MgFeSi4O10 (P4/ncc) by r2SCAN+U -> enthalpy of formation -2.88 eV per atom
Cr5V3 (#123) by r2SCAN -> enthalpy of formation 0.03 eV per atom